Calculated properties

formula	symmetry	case	theory	remark	result
PdSiTe	Pca21	+3% biaxial strain in the (100) plane	HSE06	doubtful: the average over energy may be far from the value at the Fermi level itself, and can even change the other way	density of states within about 0.4 eV of the Fermi level 0.151 states/eV per atom
NbGaF3	Pm-3m	-	r²SCAN	doubtful: a missing or small moment may come from starting with too little spin, or none	density of states within about 0.4 eV of the Fermi level 1.132 states/eV per atom
TiV3Te8	R-3m	parallel magnetic moments	rVV10	-	density of states within about 0.4 eV of the Fermi level 0.712 states/eV per atom; spin polarisation near the Fermi level 48.78 %; largest spin moment on one atom 1.309 μB
Sr3NbFe2Se9	P-3m1	-	HSE06	-	density of states within about 0.4 eV of the Fermi level 0.323 states/eV per atom; spin polarisation near the Fermi level -8.35 %; largest spin moment on one atom 3.729 μB
PtCu6Al7	P2/m	-	r²SCAN	-	density of states within about 0.4 eV of the Fermi level 0.250 states/eV per atom
Fe8Au	Immm	non-spin-polarized	MS-PBEl	doubtful: the cells may differ in a second way, such as a distortion that only some of them made, so their differences needn't come from the stated change	density of states within about 0.4 eV of the Fermi level 1.481 states/eV per atom
W2CoIr	Pmma	biaxial ε∥ = -1.5%, (010) plane	r²SCAN	-	density of states within about 0.4 eV of the Fermi level 0.723 states/eV per atom; energy relative to the unstrained cell 13.18 meV/atom; mean in-plane stress, positive in tension -9.973 GPa
Ta3Nb2Fe	Cmmm	ferromagnetic (010) planes stacked antiferromagnetically	r²SCAN	-	density of states within about 0.4 eV of the Fermi level 1.010 states/eV per atom; largest spin moment on one atom 1.944 μB; energy relative to the ferromagnetic start -35.99 meV per Fe atom
Fe2Co5Ni5	C2/m	biaxial ε∥ = +0.5%, (010) plane	r²SCAN	-	density of states within about 0.4 eV of the Fermi level 0.811 states/eV per atom; spin polarisation near the Fermi level -67.07 %; largest spin moment on one atom 2.998 μB
Y2BiTe	Fd-3m	-	TM	-	density of states within about 0.4 eV of the Fermi level 0.425 states/eV per atom
Pb5Si4C3	Pm	-	mTASK	-	density of states within about 0.4 eV of the Fermi level 0.212 states/eV per atom
Y6As5S	C2/m	-	PBEsol	-	density of states within about 0.4 eV of the Fermi level 0.167 states/eV per atom
VBr3 (vanadium(III) bromide)	C2/m	spin-polarized, FM	SOGGA11	-	density of states within about 0.4 eV of the Fermi level 0.814 states/eV per atom; spin polarisation near the Fermi level 100 %; largest spin moment on one atom 1.854 μB
GePbC2	P3m1	P = 2 GPa	LDA	-	density of states within about 0.4 eV of the Fermi level 0.120 states/eV per atom
Ca7Bi3O2	I4/mmm	biaxial ε∥ = +0.8%, (001) plane	LDA	-	density of states within about 0.4 eV of the Fermi level 0.474 states/eV per atom
Ba3Mg6Pt3Ag2Au	Fmm2	biaxially strained by +3% in the (010) plane, cell otherwise fixed	PBEsol	doubtful: the average over energy may be far from the value at the Fermi level itself, and can even change the other way	density of states within about 0.4 eV of the Fermi level 0.442 states/eV per atom
NbVB2	Amm2	-	AM05	-	density of states within about 0.4 eV of the Fermi level 0.302 states/eV per atom
CoIn2	Fddd	-	HSE12s	-	density of states within about 0.4 eV of the Fermi level 0.448 states/eV per atom
Pd7AuIn4	P-6m2	lattice parameters set to Ni7AuIn4 values	AM05	-	density of states within about 0.4 eV of the Fermi level 0.321 states/eV per atom
NbPt4S6Se4	P3m1	ε_[11-20] = +1.6%, uniaxial	r2SCAN+rVV10	-	density of states within about 0.4 eV of the Fermi level 0.208 states/eV per atom; energy relative to the unstrained cell 2.207 meV/atom; uniaxial stress, positive in tension 2.198 GPa
Nb8Mo6FeNi	Fmmm	P = 12 GPa	r²SCAN	-	density of states within about 0.4 eV of the Fermi level 0.709 states/eV per atom
Cu2Mn2TeO6	C2/m	-	PBEsol	not the ground state	density of states within about 0.4 eV of the Fermi level 0.162 states/eV per atom; spin polarisation near the Fermi level 96.24 %; largest spin moment on one atom 3.298 μB
TaW3Se8	Pmm2	biaxially strained by +1.6% in the (010) plane, cell otherwise fixed	rev-vdW-DF2	-	density of states within about 0.4 eV of the Fermi level 0.311 states/eV per atom; energy relative to the unstrained cell 6.972 meV/atom; mean in-plane stress, positive in tension 3.316 GPa
TaNb2Mo2W6	Cm	biaxial ε∥ = -2%, (100) plane	r2SCAN+SOC	-	density of states within about 0.4 eV of the Fermi level 0.414 states/eV per atom